| Formula | Symmetry | Theory | Remark | Energy of mixing from MoIr and MoCo in the Pmma structure [meV/atom] |
|---|---|---|---|---|
| Mo8Co5Ir3 | Fmm2, no. 42 | optB88-vdW | doubtful: it includes the strain energy of another functional's geometry | 10.62 |